Calculated properties

Within r²SCAN, Al₄As₃P (space group P-43m) is found to have a mean electron effective mass of 0.30 m_e.